Simulation summary

bare In₀.₅Ga₀.₅As (110) substrate, surface As atom (bonded to H, 2 Ga and In; 0.6 Å below the adsorbate-free surface's top heavy atom) beside reacted HCl (split into Cl (on In) and H (on As)), adsorbed at an areal density of 0.69/nm² by PBEsol ΔSCF on r2SCAN+rVV10 geometries (remark: its lab check passed, but had no case like this; the alloy is an ordered stand-in; its calibration, in a metal, may not carry over; other products may be lower) -> As 3d5/2 BE (vs. E_vac of the adsorbate-free surface, one-point calibration to experiment) 46.21 eV
bare GaAs(110), surface As atom (bonded to H and 3 Ga; 0.4 Å below the adsorbate-free surface's top heavy atom) beside the adsorbed product of the step MeOH → OMe* + H* (MeOH dissociates at a bond to H), coverage 0.74 per nm² by r2SCAN ΔSCF on r2SCAN+rVV10 geometries (remark: its lab check passed, but had no case like this; its calibration, in a metal, may not carry over; the product may have lower forms) -> As 3d5/2 BE (vs. E_vac of the adsorbate-free surface, one-point calibration to experiment) 46.34 eV